Sc$_{4}$GeTe$_{3}$ [C2/m], spin-orbit: if heavy | the Boltzmann equation for a metal (on r2SCAN's electron-phonon coupling, with PBEsol's spin-orbit correction) | phonon-limited resistivity at 300 K in r2SCAN, with any correction for spin-orbit coupling: 36.57 μΩ cm | phonon-limited resistivity at 300 K along the best direction in r2SCAN, with any correction for spin-orbit coupling: 31.73 μΩ cm | ratio of the highest to the lowest resistivity by direction in r2SCAN, with any correction for spin-orbit coupling: 1.35 | mean free path of electrons at 300 K in r2SCAN, with any correction for spin-orbit coupling: 6.1 nm | Drude lifetime of the electrons at 300 K in r2SCAN, with any correction for spin-orbit coupling: 13.5 fs | resistivity at 300 K of a square wire 8 nm wide in r2SCAN, with any correction for spin-orbit coupling: 56.4 μΩ cm
Zr$_{2}$Al$_{3}$ [Fdd2], spin-orbit: if heavy | phonons alone in r2SCAN, at 300 K | phonon-limited resistivity at 300 K in r2SCAN, with any correction for spin-orbit coupling: 35.62 μΩ cm | mean free path of electrons at 300 K in r2SCAN, with any correction for spin-orbit coupling: 6.0 nm
ZrNbRh$_{6}$ [Fm$\bar{3}$m], spin-orbit: if heavy | phonons alone in r2SCAN, at 300 K | phonon-limited resistivity at 300 K in r2SCAN, with any correction for spin-orbit coupling: 9.50 μΩ cm | mean free path of electrons at 300 K in r2SCAN, with any correction for spin-orbit coupling: 10.7 nm
Nb2VC2 [C2/c], spin-orbit: if heavy | phonons alone in r2SCAN, at 300 K | phonon-limited resistivity at 300 K in r2SCAN, with any correction for spin-orbit coupling: 32.47 μΩ cm | mean free path of electrons at 300 K in r2SCAN, with any correction for spin-orbit coupling: 5.0 nm